Simulation summary

Within DFT-LDA, perovskite SrTiO3 with 3 Ca for Sr in 8 formula units (one quasi-random cell, stress-free, space group Pm, pseudocubic axes a ≤ b ≤ c) (remark: not checked against measurements; the perovskite cell's tilts and polarity may come from its cation order) is found to have a mean bond angle at the anions that join octahedra of 161.9 degrees and a largest deviation of a cell angle from 90° of 0.1 degrees. Within GGA-PBEsol, the perovskite compound BiScO3 (space group R3c, zero stress, pseudocubic axes with a ≤ b ≤ c) (remark: not checked against measurements) is found to have a mean bond angle at the anions that join octahedra of 148.7 degrees and a largest deviation of a cell angle from 90° of 0.9 degrees. the perovskite compound BiAlO3 (space group R3c, zero stress, pseudocubic axes with a ≤ b ≤ c) was studied in GGA-PBEsol (remark: not checked against measurements), where its mean bond angle at the anions that join octahedra equals 163.0 degrees and its largest deviation of a cell angle from 90° equals 0.4 degrees. Ruddlesden-Popper Ba2ZrO4 (stress-free, space group P42/ncm, the ideal Ruddlesden-Popper cell's axes a ≤ b) was studied in DFT-LDA (remark: not checked against measurements; functionals give different space groups), where its mean bond angle at the anions that join octahedra equals 177.3 degrees. Within DFT-LDA, La-substituted CaTiO3 perovskite (2 La replacing Ca, 1 Ca vacancy, 8-f.u. cell) (lowest arrangement found, stress-free, space group Pmm2, pseudocubic axes a ≤ b ≤ c) (remark: not checked against measurements; the perovskite cell's tilts and polarity may come from its cation order) is found to have a mean bond angle at the anions that join octahedra of 155.4 degrees. RP-phase Sr4Ti3O10 (stress-free, space group Cmce, the ideal Ruddlesden-Popper cell's axes a ≤ b) was studied in r²SCAN+rVV10 (remark: not checked against measurements; its symmetry isn't settled), where its mean bond angle at the anions that join octahedra equals 178.4 degrees. RP-phase Sr2ZrO4 (stress-free P42/ncm structure, axes of the undistorted Ruddlesden-Popper cell, a ≤ b) was studied in GGA-PBEsol (remark: not checked against measurements), where its mean bond angle at the anions that join octahedra equals 169.5 degrees. Within DFT-LDA, RP-phase Ba4Hf3O10 (stress-free I4/mmm structure, axes of the undistorted Ruddlesden-Popper cell, a ≤ b) (remark: not checked against measurements; its symmetry isn't settled) is found to have a mean bond angle at the anions that join octahedra of 179.2 degrees. Within DFT-LDA, perovskite-type SrTiO3 in which calcium replaces 4 of the strontium atoms in 8 formula units ((111) layer, ε_biaxial = 0%, one quasi-random configuration, SG P1, pseudocubic setting with a ≤ b ≤ c) (remark: not checked against measurements; the perovskite cell's tilts and polarity may come from its cation order) is found to have a mean bond angle at the anions that join octahedra of 159.8 degrees and a largest deviation of a cell angle from 90° of 0.3 degrees. Within GGA-PBEsol, RP-phase Sr3Sn2O7 (orthorhombic Cmc2_1, stress-free, axes of the undistorted Ruddlesden-Popper cell, a ≤ b) (remark: not checked against measurements) is found to have a mean bond angle at the anions that join octahedra of 157.8 degrees and a largest deviation of a cell angle from 90° of 0.1 degrees. Within DFT-LDA, the perovskite compound BaCeO3 (space group Pnma, zero stress, pseudocubic axes with a ≤ b ≤ c) (remark: not checked against measurements) is found to have a mean bond angle at the anions that join octahedra of 153.9 degrees and a largest deviation of a cell angle from 90° of 0.1 degrees. Within GGA-PBEsol, RP-phase Ca3Hf2O7 (orthorhombic Cmc2_1, stress-free, axes of the undistorted Ruddlesden-Popper cell, a ≤ b) (remark: not checked against measurements) is found to have a mean bond angle at the anions that join octahedra of 146.6 degrees and a largest deviation of a cell angle from 90° of 1.6 degrees. perovskite CaTiO3 with 2 Ca replaced by La and 2 Ti by Al in a supercell of 8 formula units (P1, one SQS, σ_ij = 0, pseudocubic frame with a ≤ b ≤ c) was studied in r²SCAN+rVV10 (remark: not checked against measurements; the perovskite cell's tilts and polarity may come from its cation order), where its mean bond angle at the anions that join octahedra equals 158.6 degrees and its largest deviation of a cell angle from 90° equals 0.2 degrees.